Simulation summary

dicobalt silicide (space group Fm-3m)
functional: PET-OMat-S (machine-learned potential)
E$_f$: -0.22 eV/atom
lab value: Co2Si (Pnma): formation enthalpy = -115 kJ/mol (298 K)

GaLi$_2$Sr (space group R-3m)
functional: DFT-PBEsol
E$_f$: -0.17 eV/atom